According to r²SCAN, Fe13Co3 (P4/mmm) has a shear modulus of 89 GPa and a Young's modulus of 232 GPa.